DFT results

Compound, Symmetry, Case, Theory, Remark, Result
CaPtGe, P213, "Na substituting for Ca, 1 in 8", PBEsol, -, density of states within about 0.4 eV of the Fermi level 0.319 states/eV per atom
Zr6MnSi2, P-62m, -, LDA, -, density of states within about 0.4 eV of the Fermi level 1.075 states/eV per atom
NbZr3O, Pm-3m, "S dopant on an O site (S_O), 1 of 8 replaced", r2SCAN, -, density of states within about 0.4 eV of the Fermi level 0.750 states/eV per atom
MnAsSe4, -, "Ti substituting for Mn in a sheet, 25% Ti", GAM, -, density of states within about 0.4 eV of the Fermi level 0.329 states/eV per atom; spin polarisation near the Fermi level 13.26 %; net spin moment of the cell 6.796 μB; largest spin moment on one atom 3.089 μB
AlCo2Si2, P-3m1, "Fe dopant on a Co site (Fe_Co), 1 of 18 replaced", PBEsol, -, density of states within about 0.4 eV of the Fermi level 0.380 states/eV per atom
MgSc2Mn, P4/mmm, -, r2SCAN, -, density of states within about 0.4 eV of the Fermi level 0.919 states/eV per atom; spin polarisation near the Fermi level -31.82 %; largest spin moment on one atom 3.027 μB
Ga4Au3Sr2Sb, C222, "Li dopant on a Ga site (Li_Ga) (site 2 of 3), 1 of 12 replaced", PBEsol, -, density of states within about 0.4 eV of the Fermi level 0.410 states/eV per atom
NbRuO4, P-421m, "F dopant on an O site (F_O) (next to 1 Nb and 2 Ru), 1 of 16 replaced", r2SCAN, -, density of states within about 0.4 eV of the Fermi level 0.336 states/eV per atom
Hf4TaSe5Te5, P3m1, "neutral F interstitial, 45-atom cell", TASK, "doubtful: the cells may differ in a second way, such as a distortion that only some of them made, so their differences needn't come from the stated change", density of states within about 0.4 eV of the Fermi level 0.150 states/eV per atom
AlCuTi2, P3m1, "Zn dopant on an Al site (Zn_Al) (next to 6 Al, 3 Cu and 3 Ti), 1 of 8 replaced", BEEF-vdW, -, density of states within about 0.4 eV of the Fermi level 0.928 states/eV per atom
Ag4LaCa2Ba, R-3m, "neutral antisite La on the Ca sublattice (La_Ca), cell size N_atoms = 32", PBEsol, -, density of states within about 0.4 eV of the Fermi level 0.720 states/eV per atom
NiZr4Ge, I422, "neutral interstitial C (C_i), cell size N_atoms = 24", r2SCAN+SOC, -, density of states within about 0.4 eV of the Fermi level 0.951 states/eV per atom
BiNbTi6, Amm2, -, TM, -, density of states within about 0.4 eV of the Fermi level 1.228 states/eV per atom
Sn2La6NO, Fm-3m, -, vdW-DF, -, density of states within about 0.4 eV of the Fermi level 0.799 states/eV per atom
Ru3Pt5, P4/mmm, -, PBEsol, -, density of states within about 0.4 eV of the Fermi level 1.276 states/eV per atom
Mo10W3TiTa2, Pmmm, -, rev-vdW-DF2, -, density of states within about 0.4 eV of the Fermi level 0.513 states/eV per atom